First-principles data

gas-phase dissociative ionization e⁻ + Hacnac → CH3NHC(CH3)CHCO + CH3⁺ + 2 e⁻, parent molecule: 4-methylamino-3-penten-2-one | ωB97M-V//ωB97X-D3(BJ) | thermochemical threshold energy at 0 K 13.41 eV
5-layer stack of BN in Ab Bc Cb Ac Ca stacking, sites lettered from the bottom, anions in capitals | HSE06-D3(BJ) on r2SCAN+rVV10 geometries (remark: not checked against measurements) | electrostatic potential step (vacuum above minus below) -5.2 mV | out-of-plane 2D polarization (positive upward) -0.046 pC/m
4H-SiC (P63mc), interstitial N, net spin 1 μB at charge +2 and 0 μB at charge +1 | DD-r2SCAN (remark: such barriers missed their lab check, and real ones can be far lower) | classical capture barrier from the configuration-coordinate curves (hole capture at charge +1) 0.03 eV | Marcus capture barrier (hole capture at charge +1) 0.04 eV
the reaction Ru(chd)(CO)3* + O* → Ru(cyclo[CH2CHCHCHCHCH])(CO)3* + OH* on Ru(0001), chd: 1,3-cyclohexadiene | r2SCAN+rVV10//rev-vdW-DF2 (remark: the same calculation in rev-vdW-DF2 missed its lab check) | activation barrier from the separately adsorbed reactants 1.84 eV
gaseous WO2Me2, name: dimethyldioxotungsten | r2SCAN-D4//ωB97X-D3(BJ) (remark: not checked against measurements) | vertical ionization energy 10.62 eV | adiabatic ionization energy 10.20 eV | vertical electron affinity 0.54 eV | adiabatic electron affinity 1.03 eV | anion vertical detachment energy 1.71 eV
Cl loss from SiCl3I* to give SiCl2I* and Cl* on the Si-terminated (210) facet of HfSi (axis convention b < c < a) | r2SCAN+rVV10//rev-vdW-DF2 (remark: the same calculation in rev-vdW-DF2 missed its lab check; it probably has a faster way to split; no saddle was found on the path) | energy of the proposed path's top relative to the gas-phase reactant -2.08 eV
aqueous conversion of [Hf(C4H3O6)(OH)(H2O)3] (capped octahedral, singlet, ligand bound by 1 alcohol O and 2 carboxyl O, protonated at alcohol O) to [Hf(C4H4O6)(OH)2(H2O)] (octahedral, singlet, ligand bound by 1 alcohol OH and 2 carboxyl O, protonated at alcohol O and coordinated alcohol O), balanced by liquid water; ligand, in any protonation state: L-tartrate | ωB97M-V/SMD//B3LYP-D4 with no outer waters (remark: not checked against measurements) | standard Gibbs energy change at 25 °C 0.5 kJ/mol
Sc-doped InGaZnO4 (R3m, 25% of In sites substituted, 3.1×10²¹ cm⁻³), crystal with Ga and Zn in separate layers, periodic array of neutral dopants, at the undoped r2SCAN lattice, site symmetry 3m | DFT-r2SCAN (remark: not checked against measurements) | mean nearest-neighbor distance of Sc 2.152 Å | shortest nearest-neighbor distance of Sc 2.147 Å | longest nearest-neighbor distance of Sc 2.158 Å | displacement of Sc from the lattice site 0.01 Å | mean nearest-neighbor distance of the replaced atom in the undoped host 2.188 Å
elementary step CH3CH2CH3* → CH3CH2CH2* + H* at the Al/Ni-terminated (110) surface of NiAl | rev-vdW-DF2 (remark: not checked against measurements) | reaction energy (each species adsorbed separately) 0.70 eV
V_O defect in amorphous InGaZnO4, 168-atom sample no. 5, Fermi level at the conduction band minimum, against ½O2 | DD-PBE0 (remark: a learned potential made the glass; not checked against measurements; corrected for the glass's own relaxation) | formation energy at the most stable site (charge +2) 3.22 eV
appearance of F⁺ from gaseous SbHF under electron impact (co-products: SbH + 2 e⁻) | ωB97M-V//ωB97X-D3(BJ) (remark: not checked against measurements) | thermochemical threshold energy at 0 K 21.64 eV
bare Cu(111), ordered monolayer of the phosphonic acid C4H11O3P (R-PO(OH)2 → RPO3H* + ½ H2, R = butyl) | r2SCAN+rVV10 on rev-vdW-DF2 geometries (remark: not checked against measurements; a small difference, which magnifies errors) | reaction energy per added molecule (on going from 3.64 to 4.55 per nm², negative if favourable) -2.0 eV | reaction energy per added molecule (on going from 4.55 to 5.21 per nm², negative if favourable) -1.6 eV
amorphous HfO2 between TaN(001) electrodes, mean line of the regular O atoms 3 to 5.5 Å from the metal in the amorphous HfO2 in a stack | r2SCAN ΔSCF (remark: one small model of the interface; the oxide's binding energies are probably too high) | core-level O 1s binding energy (from the Fermi level, calibrated to one measured line) 531.44 eV
CoCl2(10-14) with a single CoCl2 unit added, reaction Co(Me2amd)* + Cl* + H(Me2amd)(g) → Co(Me2amd)2* + HCl(g) (Me2amd = N,N'-dimethylacetamidinate) at the added Co atom (originally bonded to 4 Cl), 1.49 nm² cell | rev-vdW-DF2//r2SCAN+rVV10 (remark: not checked against measurements; another spin state is close in energy; its electronic state is in doubt) | reaction energy of the ligand's uptake -0.63 eV
hydroxylated ZnO (wurtzite) (0001), 5.6 bridging OH/nm^2, reaction O-H* + WF6 → O-WF5* + HF (first ligand exchange), 1.08 nm² cell | r2SCAN+rVV10 (remark: a more strongly bound state lies off this path; other bonds change too; the polar slab has an unscreened field) | zero-point correction to the activation barrier (from the adsorbed state) -0.08 eV | zero-point correction to the adsorption energy before reaction 0.09 eV
Cu2O(100) slab with 5.6 bridge-bonded OH per nm² (native Cu oxide model), reaction [C2H3O2]* + Ru(EtCp)2 → EtCp* + [C2H3O2]Ru(EtCp)* (Ru(EtCp)2 = bis(ethylcyclopentadienyl)ruthenium) at a full inhibitor layer of acetic acid (bound by AcOH + OH* → C2H3O2* + H2O; 5.6 per nm²), less one molecule per cell,, 1.43 nm² cell | HSE06-D3(BJ)//r2SCAN+rVV10 (remark: not checked against measurements; from a constrained structure, not a true saddle; the constraint may raise the top) | transition-state energy (relative to the separated reactants) 3.10 eV | activation barrier (from the adsorbed state) 3.90 eV